DFT results

With HSE06+D3, we obtain for SnCdCu2Te3S (#8) a calculated smallest direct gap of 0.90 eV, a calculated band gap including spin-orbit coupling of 0.75 eV, a density of 6.04 g cm⁻³ and an energy above the convex hull of competing phases of 17 meV/atom.
With HSE06, we obtain for Na2Mg(SO3)2·2H2O (#2) a calculated smallest direct gap of 6.68 eV.
Calculations on Sr3Ge2O7 (#2) with HSE06 yield a calculated smallest direct gap of 5.01 eV.
With HSE06, we obtain for the barium copper oxide BaCu2O2 (#141) a calculated smallest direct gap of 2.61 eV.